Task: estimate the r2SCAN+rVV10 result for the band of the wag of SiH2 bonded to Cl and O (one mode per cell) at the reacting site after the step O-SiMe3* + SiH2Cl2 → O-SiH2Cl* + SiMe3Cl (earlier: SiMe3(NMe2) binds at O-H and loses NMe2 as HNMe2) on Q³ α-cristobalite SiO₂(101) surface (4.9 SiOH nm⁻²) (computational cell 1.6 nm² in area) (remark: the product may have lower forms).
Answer: contribution of the assigned motion to the band 76 %

Q: What does r2SCAN+rVV10 give for the band of the scissor of CH2 bonded to two Mo and N (one mode per cell) at the reacting site after the step NMe2* → MeN=CH2* + H* (earlier: NMe2 is adsorbed alone) on bare Mo(110) (1.1 nm² cell) (remark: the product may have lower forms)?
A: The contribution of the assigned motion to the band is 79 %.

Task: estimate the r2SCAN+rVV10 result for the band of the antisymmetric Zr-O stretch of OH bonded to two Zr (2 modes per cell) at the reacting site after the step O-H* + MoO2Cl2 → O-MoO2Cl* + HCl on hydroxylated monoclinic ZrO₂(001) (bridging OH density 7.5 nm⁻²) (computational cell 1.1 nm² in area) (remark: the product may have lower forms; less sure, as it couples to atoms that were held).
Answer: contribution of the assigned motion to the band 41 %

Q: What does r2SCAN+rVV10 give for the band of the bend of OH bonded to Ga and In (mixed with the bend of OH bonded to two Zn; the 3rd highest in wavenumber of 4 such; one mode per cell) at the reacting site before the step O-H* + O-WF5* → (O)2WF4* + HF (earlier: WF6 binds at O-H and loses F as HF) on amorphous InGaZnO₄ surface with 6.9 OH groups per nm² (computational cell 1.2 nm² in area) (remark: one small patch, and a learned potential made the glass)?
A: The contribution of the assigned motion to the band is 75 %.

Q: What does r2SCAN+rVV10 give for the band of the bend of OH bonded to Si (mixed with the Si-O stretch of OH bonded to Si; motion of the slab's own bonds; 4 modes per cell) on Si(100)-(2×1), with one OH and one H on each dimer, and every OH on the same side of the row (1.2 nm² cell)?
A: The contribution of the assigned motion to the band is 70 %.

Q: What does r2SCAN+rVV10 give for the band of the rock of CH3 bonded to Si (mixed with the Si-O stretch of OH bonded to Si; the highest in wavenumber of 3 such; 3 modes per cell) at the reacting site after the step O-H* + SiMe3(NMe2) → O-SiMe3* + HNMe2 on OH/4H-SiC(0001) (1 ML, Si on-top sites) (computational cell 1.0 nm² in area) (remark: an idealized termination; the product may have lower forms)?
A: The contribution of the assigned motion to the band is 60 %.

Task: estimate the r2SCAN+rVV10 result for the band of the rock of CH2 bonded to C and two Ru (one mode per cell) at the reacting site after the step ZnEt2 → ZnEt* + Et* on Ru(0001), with a quarter layer of O in hcp hollows (2×2) (computational cell 1.0 nm² in area) (remark: the product may have lower forms).
Answer: contribution of the assigned motion to the band 58 %

Q: What does r2SCAN+rVV10 give for the band of the scissor of CH2 bonded to C and Ir (mixed with the C-C stretch of CH2 bonded to C and Ir; one mode per cell) at the reacting site after the step Pt(MeCp)Me3 → C9H15Pt* + H* (Pt(MeCp)Me3 dissociates at a C-H bond of the ring's methyl) on clean Ir(111) surface (computational cell 1.0 nm² in area) (remark: the product may have lower forms)?
A: The contribution of the assigned motion to the band is 59 %.

Q: What does r2SCAN+rVV10 give for the band of the bend of OH bonded to three Ti (mixed with the symmetric Ti-O stretch of O bonded to three Ti; the higher in wavenumber of 2 such; 3 modes per cell) on TiN(111) with a full layer of O on the sites of the next N layer and H on one O in three (computational cell 0.9 nm² in area) (remark: an idealized termination)?
A: The contribution of the assigned motion to the band is 54 %.

Task: estimate the r2SCAN+rVV10 result for the band of the Hf-O stretch of O bonded to Hf and Mo (mixed with the antisymmetric Hf-N stretch of NH bonded to two Hf and Mo; the higher in wavenumber of 2 such; one mode per cell) at the reacting site after the step N-H* + MoO2Cl2 → N-MoO2Cl* + HCl on aminated monoclinic HfO₂(001) covered with bridging NH₂ (3.8 per nm²) and bridging OH (3.8 per nm²) (computational cell 1.1 nm² in area) (remark: the product may have lower forms; less sure, as it couples to atoms that were held).
Answer: contribution of the assigned motion to the band 32 %

Task: estimate the r2SCAN+rVV10 result for the band of the rock of NH2 bonded to Si (mixed with the Si-N stretch of NH2 bonded to Si; motion of the slab's own bonds; the higher in wavenumber of 2 such; 5 modes per cell) at the reacting site before the step N-MoF5* + NH3 → N-MoF4(NH2)* + HF (earlier: MoF6 binds at N-H and loses F as HF; one surface proton had also moved) on β-Si₃N₄(0001) covered with NH₂ (6.0 nm⁻²) and NH (6.0 nm⁻²) (computational cell 1.5 nm² in area).
Answer: contribution of the assigned motion to the band 67 %

Q: What does r2SCAN+rVV10 give for the band of the symmetric La-O stretch of OH bonded to Hf and two La (mixed with the antisymmetric La-O stretch of O bonded to Hf and three La; skeletal bend at Hf bonded to two Cl and four O; one mode per cell) at the reacting site after the step O-HfCl3* + H2O → O-HfCl2(OH)* + HCl (earlier: HfCl4 binds at O-H and loses Cl as HCl) on hydroxylated h-La₂O₃(0001) (10.0 OH nm⁻²) (computational cell 1.2 nm² in area) (remark: one of several forms of this termination; the product may have lower forms; less sure, as it couples to atoms that were held)?
A: The contribution of the assigned motion to the band is 25 %.